LaAsP (No. 14); HSE06 hybrid DFT; computed band gap: 0.34 eV
tantalum ruthenium nitride (Ta₂RuN₃) (No. 189); optB88-vdW; computed band gap: 0.00 eV